According to PBEsol ΔSCF on HSE06 geometries, a Ga atom (bonded to 5 O at 1.85 to 2.01 Å; 1.9 Å from the defect's centre; 0.8 Å into the amorphous In3GaZn2O8 from the interface) at an O vacancy (charge +2; 0.1 Å into the amorphous In3GaZn2O8 from the interface) in a stack of bilayer of a-Al2O3 on top of a-In3GaZn2O8 (remark: atoms' shifts narrowly missed their lab check; one small model of the interface; includes a wider rearrangement of the stack; atoms move off their sites) has a core-level Ga 2p binding-energy shift (relative to the mean line inside the amorphous In3GaZn2O8 without the defect) of -0.01 eV, an initial-state part of the Ga 2p shift (relative to the mean line inside the amorphous In3GaZn2O8 without the defect) of -0.19 eV and a final-state (screening) part of the Ga 2p shift (relative to the mean line inside the amorphous In3GaZn2O8 without the defect) of 0.18 eV.
According to HSE06 ΔSCF on r2SCAN geometries, a Ga atom (with a share of the trapped electrons; neighbours O at 1.91, 1.93 and 1.93 Å; nearest metal Zn at 2.54 Å; 1.61 Å from the defect) at an O vacancy (charge 0; the missing O was bonded to 2 Ga and 2 Zn; nearest metals Zn at 1.6 Å, Ga at 1.6 Å, Zn at 2.2 Å, Ga at 2.3 Å and Ga at 3.2 Å) in Ga-Zn-O in the amorphous phase (Ga:Zn at. ratio 5:1) (remark: not checked against measurements; a learned potential made the glass) has a core-level Ga 2p binding-energy shift (relative to its element's mean in the defect-free film) of -0.69 eV.
According to r2SCAN ΔSCF, the N_i-Si_Ga complex in GaN (charge 0, atom: Ga with 4 N at 1.84 to 1.95 Å, 2.7 Å from the defect) (remark: such values missed their lab check, which had only other elements) has a core-level Ga 2p binding-energy shift (relative to the perfect crystal) of -0.47 eV, an initial-state part of the Ga 2p shift (relative to the perfect crystal) of -0.41 eV and a final-state (screening) part of the Ga 2p shift (relative to the perfect crystal) of -0.06 eV.
At the PBEsol ΔSCF on HSE06 geometries level, a Ga atom (bonded to 3 N at 1.98 to 2.01 Å; 0.0 Å from the defect's centre; 0.6 Å into the GaN from the interface at the Ga face (0001) of GaN) at a Ga dangling bond (backed by three N) (charge 0; spin moment 1 μB; 0.6 Å into the GaN from the interface at the Ga face (0001) of GaN) in a stack of SiO2 on the polar faces of GaN (remark: atoms' shifts narrowly missed their lab check; one small model of the interface; the mean of any spin-split line) shows a core-level Ga 2p binding-energy shift (relative to the same atom without the defect) of 0.13 eV.
According to LAK ΔSCF on r2SCAN geometries, a Ga atom (with a share of the trapped electrons; neighbours O at 1.84, 1.91 and 1.95 Å; nearest metal In at 2.92 Å; 2.02 Å from the defect) at an O vacancy (charge 0; the missing O was bonded to 1 In and 2 Ga; nearest metals Ga at 2.0 Å, In at 2.1 Å, Ga at 2.3 Å, In at 2.4 Å and In at 3.2 Å) in In-Ga-O in the amorphous phase (In:Ga at. ratio 2:1) (remark: not checked against measurements; a learned potential made the glass) has a core-level Ga 2p binding-energy shift (relative to its element's mean in the defect-free film) of -0.31 eV.
According to r2SCAN ΔSCF, a metal with a share of the trapped electrons at interstitial H (charge -1; with two electrons trapped on metals) in melt-quenched amorphous InGaZnO4 (quench rate 3 K/ps) (remark: not checked against measurements; a learned potential made the glass; without the cell's charged background, about 0.2 eV higher per unit of positive charge; some sites may ionize in a larger cell; most sites include a lasting rearrangement of the glass; most sites are probably less stable than at charge +1) has a core-level Ga 2p binding-energy shift (relative to its element's mean in the defect-free film, mean over 10 sites where that is Ga) of -0.44 eV, a core-level Ga 2p binding-energy shift (relative to its element's mean in the defect-free film, lowest of 10 sites where that is Ga) of -1.09 eV, a core-level Ga 2p binding-energy shift (relative to its element's mean in the defect-free film, highest of 10 sites where that is Ga) of -0.07 eV, a core-level Zn 2p binding-energy shift (relative to its element's mean in the defect-free film, mean over 5 sites where that is Zn) of 0.01 eV, a core-level Zn 2p binding-energy shift (relative to its element's mean in the defect-free film, lowest of 5 sites where that is Zn) of -0.18 eV and a core-level Zn 2p binding-energy shift (relative to its element's mean in the defect-free film, highest of 5 sites where that is Zn) of 0.12 eV.
According to r2SCAN ΔSCF, a Ga atom (neighbours O at 1.84, 1.86 and 1.91 Å; H at 1.60 Å; nearest metal Ga at 2.84 Å; 1.6 Å from the defect) at an O vacancy holding one H (charge +1; as H on metal; the missing O was bonded to 1 In and 3 Ga; nearest metals Ga at 1.6 Å, Ga at 2.3 Å, In at 2.4 Å, Ga at 2.5 Å and Ga at 3.1 Å) in amorphous 1:3:2 indium-gallium-zinc oxide (remark: not checked against measurements; a learned potential made the glass; without the cell's charged background, about 0.2 eV higher per unit of positive charge) has a core-level Ga 2p binding-energy shift (relative to its element's mean in the defect-free film) of 0.14 eV.
At the PBEsol ΔSCF on r2SCAN geometries level, the point defect Ta_Ga in β-Ga2O3 (charge +2, on the Ga site with 6 O at 1.94 to 2.07 Å, atom: Ga with 6 O at 1.90 to 2.18 Å, 3.1 Å from the defect) (remark: such values missed their lab check, which had only other elements) shows a core-level Ga 2p binding-energy shift (relative to the same site in the perfect crystal) of 0.93 eV and a core-level Ga 2p binding-energy shift (relative to the mean over Ga's sites in the perfect crystal) of 0.86 eV.